{"compound": "bare (111)-oriented iridium surface", "system": "surface Ir atom (bonded to 9 Ir, and to Cl and Si of the adsorbate; 0.1 Å above the adsorbate-free surface's top heavy atom) beside reacted SiHCl3 (split into Cl2Si (on Ir), H (on Ir) and Cl (on Ir)), at a coverage of 0.98/nm²", "method": "r²SCAN+rVV10", "remark": "other products may be lower", "smallest bonded Ir–Ir distance [Å]": 2.66, "length of the longest iridium–iridium bond [Å]": 2.81, "iridium–chlorine bond distance to the adsorbate [Å]": 2.64, "iridium–silicon bond distance to the adsorbate [Å]": 2.89}